DFT results

optB88-vdW predicts that NiZnAu12Nb2 (I4/mmm) (remark: doubtful: it includes the strain energy of another functional's geometry) has a mixing enthalpy with respect to P4/mmm NbAu6Ni and P4/mmm NbAu6Zn of -0.680 meV atom⁻¹.